[HSE06] gallium nitride, Be–Fe defect pair (Be_Ga–Fe_Ga), Q = 0, S = 3, ~C1 (remark: a state with opposed spins is lower; not HSE06's ground state): total spin population on the Be atoms = 0.02 electrons, total spin population on the Fe atoms = 4.14 electrons, total spin population on the Ga atoms = 0.09 electrons, total spin population on the N atoms = 1.75 electrons
[r²SCAN on HSE06 geometries] β-gallium oxide (space group C2/m), Be–F defect pair (Be_Ga–F_O), +1 charge state, total spin 1/2, 4-coordinate Ga site (average Ga–O distance 1.84 Å) and 3-coordinate O site (average O–Ga distance 1.91 Å), approximate point group C1: total spin population on the Be atoms = -0.01 electrons, total spin population on the F atoms = 0.01 electrons, total spin population on the Ga atoms = -0.02 electrons, total spin population on the O atoms = 1.02 electrons
[PBEsol on HSE06 geometries] cubic diamond (carbon), Be–Mg defect pair (Be_C–Mg_C), q = -1, S = 1/2, approximate Cs symmetry: total spin population on the Be atoms = 0.00 electrons, total spin population on the C atoms = 0.94 electrons, total spin population on the Mg atoms = 0.05 electrons